Simulation summary

Formula & Space group & Functional & ΔH$_f$ [eV per atom] \\
\hline
Ti$_2$Ta$_3$Ru & No. 194 & r2SCAN & -0.11 \\
Ca8RuIn2 & C2/m & r2SCAN & -0.21 \\